We ran PBEsol on TaVH (Cm) and found that its minimum interatomic distance is 1.771 Å.
When the point defect Cd_{Al} in hexagonal AlLaNi4 (P-6m2, hexagonal) (1 in 6) is calculated with PBEsol, the density of electronic states g(E) within roughly 0.4 eV on either side of the Fermi level is 0.692 states/eV per atom.
We ran PBEsol on rhombohedral CoNiSi4 (11-20) (R-3m, rhombohedral) (5.7 Å film) and found that its vacuum work function is 4.9 eV.
We ran PBE on orthorhombic ordered Si0.5Ge0.25Sn0.25 (100) (Pmma, orthorhombic) (6.0 Å film, hydrogen-capped) and found that its VBM depth below vacuum is 4.5 eV.